Calculations on a (111)-oriented film of Cd (ca. 13 Å thick) with DFT (PBE) yield an electronic density of states near the Fermi level (within about 0.2 eV) of 0.356 states/eV per atom. Calculations on TaW2MoSe8 (P3m1) with PBE+D3(BJ) yield an E<sub>form</sub> of -0.64 eV per atom. With MACE-MPA-0 (machine-learned potential), we obtain for ordered In<sub>0.5</sub>Ga<sub>0.5</sub>Te (R-3m, no. 166) an E<sub>form</sub> of -0.29 eV per atom. Calculations on a neutral Ir-on-W antisite in IrWO5 (Amm2) (28-atom cell) with DFT (PBE) yield an average outward movement of the atoms coordinating the defect site of 0.034 Å and a greatest distance moved by any host atom of 0.504 Å. With MACE-MPA-0 (machine-learned potential), we obtain for NbTaAsP (P3m1, no. 156) a bulk modulus K of 184 GPa. With PBE+D3(BJ), we obtain for a sheet of BiSbSe2Te (C2/m) (2 layers) a m<sub>e</sub>* of 0.10 m0. With DFT (PBEsol), we obtain for the (11-20) facet of VGe<sub>2</sub>Sb (R3m, no. 160) (5.5-Å-thick slab) a surface formation energy of 0.70 J/m². With rVV10, we obtain for ScSbSeTe<sub>2</sub> (R3m, no. 160) a bulk modulus K of 35 GPa. With DFT (PBE), we obtain for the neutral Va<sub>Fe</sub> defect in Fe<sub>4</sub>LaSb<sub>12</sub> (Im-3, no. 204) (supercell of 34 atoms) an electronic density of states near the Fermi level (within about 0.4 eV) of 0.412 states/eV per atom. Calculations on SnPb<sub>2</sub>Hg (Cm, no. 8) with DFT (PBEsol) yield a volumetric mass density of 11.08 g/cc, an average nearest-neighbor distance of 3.192 Å, a unit-cell parameter a of 6.053 Å, a lattice parameter b of 3.410 Å, a c lattice constant of 10.78 Å and a β angle of the conventional unit cell of 98.97 deg. With DFT-LDA, we obtain for a two-dimensional crystal of Bi<sub>2</sub>Sb<sub>2</sub>SeTe<sub>5</sub> (C2/m, no. 12) (1 monolayer) (remark: doubtful: it includes the strain energy of another functional's geometry) an E<sub>form</sub> of -0.12 eV per atom. In the lab, SiO2 (amorphous) shows a mean surface energy of 0.259 J/m² (296 K, heat of solution). With SevenNet-0 (machine-learned potential), we obtain for the (001) facet of stishovite (SiO<sub>2</sub>) (5.4-Å-thick slab) a surface formation energy of 0.69 J/m². Calculations on the (001) surface of HfGe2 (Cmcm) (3.8 Å film) with DFT (r2SCAN) yield a surface formation energy of 1.28 J/m². Calculations on GaAl<sub>3</sub>Zn<sub>6</sub>O<sub>12</sub> (Pm, no. 6) with hybrid DFT (HSE06) yield a calculated bandgap energy of 3.17 eV. With DFT-LDA, we obtain for the (110) facet of LuLaN<sub>2</sub> (P4/mmm, no. 123) (12.4-Å-thick slab) an average nearest-neighbor distance of 2.361 Å, a distance between the top and bottom atomic planes of the slab of 10.22 Å and a shortest interatomic distance d<sub>min</sub> of 2.203 Å. With DFT (PBE), we obtain for Ga2Al2Sb3As (Fmm2) a bulk modulus K of 51 GPa. With rev-vdW-DF2, we obtain for MoTaSe<sub>4</sub> (P-3m1, no. 164) an E<sub>form</sub> of -0.73 eV per atom. Calculations on a neutral Cs vacancy in CsSb2S4 (P-1) (28-atom cell) with vdW-DF-cx yield a total magnetic moment per cell of 1 Bohr magnetons and a maximum atom-resolved spin moment of 0.448 Bohr magnetons. With PET-OMat-S (machine-learned potential), we obtain for PdCoFe<sub>2</sub> (P4/mmm, no. 123) an isotropic shear modulus μ (Hill approximation) of 58.60 GPa, an isotropic Young's modulus in the Voigt–Reuss–Hill (VRH) scheme of 157.7 GPa, an elastic stiffness c11 of 229.1 GPa, an elastic stiffness c12 of 110.7 GPa, an elastic stiffness c13 of 158.5 GPa and an elastic stiffness c33 of 232.0 GPa. With PBE+D3(BJ), we obtain for a sheet of Sb2Se3 (Pnma) (4 layers) a cleavage energy of 0.55 J/m². Calculations on Hf2TiZrS8 (P2/m) with DFT-LDA yield an E<sub>form</sub> of -1.75 eV per atom. With DFT (PBE), we obtain for the F<sub>O</sub> defect (site 1 of 3) in Ta<sub>2</sub>O<sub>5</sub> (P2/m, no. 10) (1 out of 20) a unit-cell parameter a of 3.866 Å, a lattice parameter b of 3.916 Å, a c lattice constant of 6.846 Å, an avg. dopant–NN distance (2 neighbors) of 2.044 Å and a volume change per atom of 0.381 %. Calculations on the (110) facet of ordered NiGe<sub>0.5</sub>Si<sub>0.5</sub> (Pmm2, no. 25) (11.4-Å-thick slab) with DFT (PBE) yield a WF of 4.65 eV. With PET-MAD-S 1.6+D3(BJ) (machine-learned potential), we obtain for In<sub>4</sub>P<sub>2</sub>AsSb (Pmm2, no. 25) an isotropic shear modulus μ (Hill approximation) of 25.58 GPa, an isotropic Young's modulus in the Voigt–Reuss–Hill (VRH) scheme of 66.95 GPa, a Hill-averaged Poisson ratio of 0.309, a Vickers hardness H<sub>V</sub> from an empirical formula of 3.863 GPa, a polycrystalline longitudinal sound velocity of 4.172 km s⁻¹ and a shear sound speed (polycrystalline) of 2.195 km s⁻¹.